Simulation summary

Calculations on SmZrF7 (space group P21) with r2SCAN yield a G of 30 GPa and an elastic modulus of 74 GPa. With G0W0 with the Bethe-Salpeter equation (from r2SCAN), we obtain for Ca2AuTaO6 (space group P21/m) (remark: estimated for the indirect exciton, with the direct one at 2.20 eV) a calculated optical energy gap from BSE on top of G0W0 of 2.06 eV. With r2SCAN+DMFT at 600 K with a fixed double counting, paramagnetic, from the conductivity under 0.5 eV, we obtain for AlFeTb (space group No. 38) a ħω_p (DMFT, σ(ω) integrated from 0 to 0.5 eV) of 3.91 eV. With r2SCAN, we obtain for the (10-11) surface plane of AlCu2 (space group No. 194) a surface energy γ of 1.50 J/m².